DFT results

crystal & space group & case & method & result \\
\hline
Ti$_2$In$_5$ & P4/mbm & Hf at the Ti position, substituted fraction x = 1/8 & MS0 & mean density of states in a window of roughly ±0.4 eV centred on E$_F$ 0.611 states/eV per atom \\
ZrMoSe$_3$Te & P3m1 & - & MVS & mean density of states in a window of roughly ±0.4 eV centred on E$_F$ 0.351 states/eV per atom \\
La$_2$AuCu$_4$Si$_3$ & C222 & - & WC & mean density of states in a window of roughly ±0.4 eV centred on E$_F$ 0.435 states/eV per atom \\
TiCu$_2$ & Fd$\bar{3}$m & - & PBEsol+SOC & mean density of states in a window of roughly ±0.4 eV centred on E$_F$ 1.139 states/eV per atom; highest spin magnetic moment among all atomic sites 1.161 μ_B; largest orbital moment magnitude on any atom 0.014 μ_B \\